First-principles data

* amorphous HfO2 with 6.7 OH per nm², reaction Hf(NMe2)4 → HfC8H24N4(H)* (in which the surface's O-H bond parts, with what it took from the surface in brackets; Hf(NMe2)4 = tetrakis(dimethylamido)hafnium) at a full inhibitor layer of trimethoxy(propyl)silane (bound by Si(nPr)(OMe)3 + H* → SiC5H13O2* + CH4O; 2.5 per nm²), less one molecule per cell,, 1.19 nm² cell, gas at 10 Pa: transition-state theory on rev-vdW-DF2//r2SCAN+rVV10 (remark: not checked against measurements; one patch of a glass that a learned potential made; the product can fall back, so it assumes a further step that takes 1 s; with estimated vibrations) log₁₀ of the net reaction rate per surface site (s⁻¹) at 150 °C, side reactions ignored -15.2, log₁₀ of the net reaction rate per surface site (s⁻¹) at 250 °C, side reactions ignored -16.3, log₁₀ of the net reaction rate per surface site (s⁻¹) at 350 °C, side reactions ignored -17.0
* orthorhombic GeNiSr (Pnma), r2SCAN structure, axes b < a < c: r2SCAN + spin-orbit coupling areal ballistic conductance for transport normal to the (001) plane 0.284 ×10¹⁵ S/m², areal ballistic conductance for transport normal to the (100) plane 0.194 ×10¹⁵ S/m², areal ballistic conductance for transport normal to the (010) plane 0.319 ×10¹⁵ S/m², areal ballistic conductance for transport normal to the (110) plane 0.301 ×10¹⁵ S/m², areal ballistic conductance for transport normal to the (101) plane 0.197 ×10¹⁵ S/m², areal ballistic conductance for transport normal to the (011) plane 0.342 ×10¹⁵ S/m²
* germanium-doped tetragonal ZrO2 (space group P42/nmc) with clustered, neighbouring dopants occupying 12.5% of the cation sites, stress-free, Zr28Ge4O64 cell: r2SCAN+rVV10 (remark: not checked against measurements) smallest pseudocubic lattice constant 5.043 angstrom, second-longest pseudocubic lattice parameter 5.049 angstrom, maximum pseudocubic lattice parameter 5.220 angstrom
* hole-induced peroxide defect (self-trapped holes, net charge +2) in amorphous In-Ga-Zn oxide of atomic ratio In:Ga:Zn = 3:1:2, on atoms within a few Å of an O site at the top of the valence band, originally bonded to Zn at 1.97 Å, Zn at 1.99 Å, In at 2.09 Å, Zn at 2.17 Å: r²SCAN (remark: a learned potential made the glass; not checked against measurements, and a related check on crystals missed; one site in one model; the holes would rather be in the valence band) (+2/0) CTL below the CBM 1.30 eV, (+2/0) CTL above the VBM -0.08 eV
* the gas-phase ligand exchange RhCl(CO)2 + BH3 → RhH(CO)2 + BH2Cl: r2SCAN-D4//ωB97X-D3(BJ) (remark: not checked against measurements) enthalpy of reaction at 298 K -7.1 kJ/mol
* orthorhombic AlPtY (Pnma), axes b < a < c: r²SCAN lattice parameter along the a axis 6.920 angstrom, unit-cell parameter b 4.418 angstrom, lattice parameter c 7.698 angstrom
* formation of trigonal-bipyramidal [MgF(H2O)4]⁺(aq) from octahedral [MgF(H2O)5]⁺(aq) (both singlets), balanced by liquid water: PBE0-D3(BJ)/SMD//B3LYP-D4 with no outer waters (remark: not checked against measurements) change in standard Gibbs free energy at 25 °C 6.5 kJ/mol
* adsorbate-free Ir(111), reaction CoCp(CO)2 → Co(C5H5)(CO)* + CO* (dissociative adsorption), 1.02 nm² cell: RPBE//r2SCAN+rVV10 (remark: not checked against measurements) reaction energy at the most stable site found, from separated reactants to product -1.38 eV
* MoNI(ad) → MoN(ad) + I(ad) on β-Mo2N(001) (Mo/N-terminated): RPBE//rev-vdW-DF2 (remark: the top lies below the separated reactants or products) activation barrier relative to the adsorbed reactant 0.33 eV
* NH2* + O* → NH* + OH* on Al-terminated Al3Ta(110): optB88-vdW//rev-vdW-DF2 (remark: the same calculation in rev-vdW-DF2 missed its lab check) activation energy relative to the separately adsorbed reactants 1.09 eV
* HfO2 (Pca2₁) doped with Si at 6.25% of the cation sublattice, stress-free, one quasi-random Hf30Si2O64 cell: DFT-LDA (remark: not checked against measurements; uncertain, as one strain is very soft) BH 213 GPa, polycrystalline shear modulus in the Hill approximation 97 GPa
* nitrided SiO2 on Si(110), mean line of the regular O atoms inside the amorphous SiO2 in a stack: r2SCAN ΔSCF on HSE06 geometries (remark: one small model of the interface) EB(O 1s) relative to the Si VBM, calibrated with one experimental line 532.32 eV
* gas-phase dissociative ionization e⁻ + W(NtBu) → W + NtBu⁺ (rearranged) + 2 e⁻: PBE0-D3(BJ)//ωB97X-D3(BJ) (remark: not checked against measurements; a ground state's spin is unsure) thermochemical threshold at 0 K 10.89 eV
* single Mn atom on suspended single-layer 1H-NbS2 with one V_S in the top face, where it lands from below: rev-vdW-DF2 Bader charge of Mn 0.80 e, Mn magnetic moment (Hirshfeld) 3.27 Bohr magnetons, total magnetization 3.97 Bohr magnetons, shortest Mn–S distance d_min 2.21 angstrom, shortest Mn–Nb distance d_min 2.84 angstrom
* low-density non-crystalline InGaZnO4 (mass density 5.53 g/cm³), O atom (bonded to 2 Ga; 3.93 Å from the defect) at an O vacancy holding one H (charge -1; as H on metal; the missing O was bonded to 1 In and 2 Zn; nearest metals Zn at 1.2 Å, In at 1.9 Å, Zn at 2.1 Å, Ga at 3.1 Å and Zn at 3.7 Å): HSE06 on r2SCAN geometries (remark: such values missed their lab check; a learned potential made the glass; metals trap two of the electrons, and in HSE06 such forms are almost never as stable as charge +1; includes a lasting rearrangement of the glass; the sign means little, as η is near 1) ¹⁷O QCC (C_Q) 5.54 MHz
* clean (111) surface of platinum, O atom (in C9H9O3Ru; bonded to C; O-C 1.17 Å; one of 2 alike) of the adsorbed product of the step Ru(dmbd)(CO)3 → C9H9O3Ru* + H* (Ru(dmbd)(CO)3 dissociates at a C-H bond of one of the diene's methyls; dmbd = 2,3-dimethylbutadiene), coverage 0.94 per nm²: r2SCAN ΔSCF on r2SCAN+rVV10 geometries (remark: its lab check passed, but had no case like this; the program warned about the relaxation's electronic state; the product may have lower forms) BE(O 1s) relative to the Fermi edge with single-line experimental calibration 531.14 eV